DFT results

HSE06 predicts that La3InTe2 in Cmcm has a calculated Eg of 0.0 eV.